First-principles data

Q: What does ωB97X-D3(BJ) give for the transition structure for formation of Nb(C2H5)(CH3)2Cl2 and Zn(C2H5)(CH3) via gas-phase ligand exchange of Nb(CH3)3Cl2 with Zn(C2H5)2 (reaction path with 2S+1 = 1)?
A: The MBO(Cl–Zn) for the additional bond between reactants 1 and 2 is 0.52 and the Hirshfeld group charge Q of the atoms originating from the first reactant is -0.07 e.